- quartz-type boron arsenate in P3121, Vac(O), site 6c at 0.13 0.72 0.29: r²SCAN with HSE06 band edges (remark: further charges may be stable) (2+/0) thermodynamic transition level above the valence band edge 2.33 eV, (2+/0) thermodynamic transition level below the conduction band edge 4.24 eV
- Pd0.254Ni0.746 in Fm-3m, chemically disordered alloy: r2SCAN mean nearest-neighbour Ni–Ni distance 2.53 Å, mean nearest-neighbour Ni–Pd distance 2.58 Å, mean nearest-neighbour Pd–Pd distance 2.66 Å